Calculated properties

With HSE06, we obtain for Na3Sc2USe6 in C2/m a computed least direct gap of 0.97 eV.
With HSE06, we obtain for trigonal NaLiTeCl₆ in P-31c, No. 163 a computed least direct gap of 4.00 eV, a computed band gap with spin-orbit coupling of 3.59 eV and a computed least direct gap with spin-orbit coupling of 3.64 eV.
Calculations on orthorhombic Ca₅Te₄Se in Immm, No. 71 with HSE06 yield a computed least direct gap of 2.56 eV, a computed band gap with spin-orbit coupling of 2.03 eV and a computed least direct gap with spin-orbit coupling of 2.33 eV.
Calculations on AgCuHgSiSe4 in I-4 with HSE06 yield a computed least direct gap of 0.85 eV, a computed band gap with spin-orbit coupling of 0.78 eV and a computed least direct gap with spin-orbit coupling of 0.78 eV.